First-principles data

Task: estimate the rev-vdW-DF2 result for Cu4O3 (I41/amd).
Answer: formation energy -0.59 eV per atom